First-principles data

Ca6SiCO2 in Fm-3m was studied in HSEsol (remark: doubtful: it includes the strain energy of another functional's geometry), where its energy relative to the composition-weighted average of Ca<sub>3</sub>SiO and Ca<sub>3</sub>CO in their Pm-3m forms equals 17.89 meV per atom.